Computed values

compound & space group & functional & enthalpy of formation [eV/atom] \\
\hline
trigonal KCu3SSe & P3m1, #156 & r²SCAN+SOC & -0.55 \\